Within DFT (PBE), In2CO (R-3m) is found to have a lattice constant a of 3.420 Å, a lattice constant c of 16.52 Å, a density of 7.669 g/cm³ and a mean distance to the nearest neighbour of 2.378 Å.
SrYNi2O5 (P4/mmm) was studied in PBE+U, where its lattice constant a equals 3.844 Å and its lattice constant c equals 7.550 Å.
Within r2SCAN meta-GGA, Sr2OCl2 (Cmmm) (at 1.5 GPa) is found to have a lattice constant a of 5.004 Å, a lattice constant b of 13.51 Å, a lattice constant c of 3.446 Å, a density of 3.737 g/cm³, a mean distance to the nearest neighbour of 2.681 Å and a shortest distance from O to its first shell of neighbours of 2.396 Å.
Within DFT (PBEsol), Hf2VRh (P4/mmm) (P4/mmm order with 33% unlike pairs) is found to have a lattice constant a of 3.217 Å, a lattice constant c of 6.561 Å, a density of 12.49 g/cm³ and a mean distance to the nearest neighbour of 2.802 Å.
Within DFT (PBE), TiAgAl2 (P4/mmm) (at 4.5 GPa) is found to have a lattice constant a of 4.070 Å, a lattice constant c of 3.779 Å, a density of 5.562 g/cm³, a mean distance to the nearest neighbour of 2.777 Å, a shortest distance from Ti to its first shell of neighbours of 2.777 Å and a longest distance from Ti to its first shell of neighbours of 2.878 Å.
Within PBE+U, BaMn2Al2O6 (I-42m) is found to have a lattice constant a of 10.18 Å and a lattice constant c of 7.314 Å.
Mn2IrCu (Pmmm) was studied in DFT (PBE), where its lattice constant a equals 2.724 Å, its lattice constant b equals 3.667 Å, its lattice constant c equals 5.250 Å, its density equals 11.57 g/cm³, its mean distance to the nearest neighbour equals 2.601 Å and its shortest distance from Mn to its first shell of neighbours equals 2.578 Å.
AuCu3-type ScIn3 (Pm-3m) (-1% biaxial strain in the (111) plane) was studied in r2SCAN meta-GGA, where its lattice constant a equals 4.480 Å, its density equals 7.194 g/cm³, its mean distance to the nearest neighbour equals 3.148 Å, its shortest distance from In to its first shell of neighbours equals 3.148 Å, its longest distance from In to its first shell of neighbours equals 3.187 Å and its strain normal to the (111) plane equals 0.821 %. In the lab, unstrained ScIn3 (Cu3Au type, Pm-3m) shows a = 4.477 Å.